Simulation summary

crystal & symmetry & system & functional & remark & result \\
\hline
ZnSiAsP & #9 & oxygen replacing phosphorus & r2SCAN with HSE06 band edges & - & emission width at 300 K (hole capture at charge -1) 0.39 eV \\
4H-SiC & - & phosphorus replacing carbon next to arsenic replacing silicon & HSE06 & As_Si–P_C(+2) can rearrange into a lower defect; shallow levels aren't counted & highest stable charge 2 e \\
LaTi$_{0.25}$Co$_{0.75}$O$_3$ & #62 & disordered solid solution & r2SCAN+U & - & formation energy -2.88 eV per atom \\
GaCrB$_2$O$_6$ & #148 & (01$\bar{1}$2)-oriented surface, outermost layer half a layer of O, subsurface half a layer of B$_2$O$_2$, half a layer of O and GaCr & r2SCAN+U & - & surface energy 1.35 J/m² \\
LaSrI$_4$ & #15 & (110)-oriented surface, outermost layer SrI, subsurface I & r2SCAN+rVV10 & - & work function 2.31 eV \\
Sr$_2$OCN$_2$ & #166 & lithium replacing strontium, in the growth limit that most favours this defect & r2SCAN with HSE06 band edges & further charges may be stable & formation energy with Fermi level at valence band top (charge +1) 3.42 eV; formation energy with Fermi level at valence band top (charge 0) 2.59 eV; formation energy with Fermi level at valence band top (charge -1) 3.52 eV \\
hexagonal LaO$_3$H$_3$ & - & (10$\bar{1}$0)-oriented surface, outermost layer O, subsurface 2 H & r2SCAN & - & tensile surface stress averaged over directions 0.3 N/m \\
C$_2$HAgN$_4$O$_2$ & #14 & - & HSE06 & - & calculated layer band gap 3.15 eV \\